According to HSE, LaPdP (space group #109) (remark: without LO-TO splitting) has a highest-frequency Γ mode without LO–TO splitting of 314 1/cm.
At the r²SCAN level, Mo3AlGa2Sb3 (space group #42) (-2.4% biaxial strain in (100), no Poisson relaxation) shows a density of states N(E) averaged over approximately E_F ± 0.2 eV of 0.096 states/eV per atom, an elastic strain energy of 26.71 meV/atom and an average in-plane stress (tensile positive) of -11.16 GPa.
According to r2SCAN+SOC, WMnNiAl (space group #216) has a volume per atom of 12.6 Å^3/atom.
According to r2SCAN+D3(BJ), hexagonal mercuric oxide has a min. optical phonon freq. at Γ (imag. as negative) of 39.67 1/cm.